Simulation summary

## SrCoIn2 (Cmcm)
LDA results
energy of formation: -0.2 eV per atom